Calculations on Zn5Se3Te2 (R3m) with LDA (remark: doubtful: it includes the strain energy of another functional's geometry) yield a formation energy of -0.5 eV per atom. Calculations on tetragonal CuMo$_2$Rh (I4/mmm, no. 139) with r²SCAN+rVV10 yield a density of states within about 0.2 eV of the Fermi level of 1.064 states/eV per atom and a mean Fermi velocity of 3.470 10⁵ m/s. With r²SCAN, we obtain for LuScZnIn (I4/mmm) (+1.5% biaxial strain in the (110) plane) (remark: without LO-TO splitting) a highest zone-center phonon frequency of 207 cm⁻¹. With SevenNet-0 (machine-learned potential), we obtain for rhombohedral Ga$_2$GeO$_6$Zn (R3, no. 146) a volume of 10 Å³ per atom. With DD-RSH-CAM, we obtain for tetragonal KNa$_2$O$_4$P (I-42m, no. 121) a theoretical smallest direct gap of 9.343 eV. Calculations on tetragonal C$_5$GeSi$_4$ (I-4m2, no. 119) with TASK yield a theoretical band gap of 2.0 eV. Calculations on SrAg4Sb2 (R-3m) (+2% uniaxial strain along [11-20]) with PBEsol yield a density of states within about 0.2 eV of the Fermi level of 0.162 states/eV per atom, an energy relative to the unstrained cell of 0.773 meV/atom and a uniaxial stress, positive in tension of 0.810 GPa. With HSE06, we obtain for tetragonal BiIn$_4$Ni (P4/mmm, no. 123) a theoretical band gap of 0.0 eV. With r²SCAN, we obtain for tetragonal Ba$_2$F$_2$Te$_2$Zn (P-4m2, no. 115) (+2.25% shear, axes [001] and [100]) a static dielectric constant of 12. Calculations on thortveitite-type Ge$_2$O$_7$Sc$_2$ (C2/m, no. 12) (under biaxial strain of -1.5% in the (100) plane) with optB88-vdW yield a theoretical band gap of 4.3 eV. Calculations on Hf3TiS8 (C2/m) with r²SCAN yield a hole mass (harmonic mean over directions) of 0.282 m_e. Calculations on rhombohedral Al$_5$P$_3$Sb$_2$ (R3m, no. 160) (keeping the Ga$_5$P$_3$Sb$_2$ lattice) with r²SCAN yield a lowest optical phonon at the zone centre (negative if imaginary) of 43.69 cm⁻¹.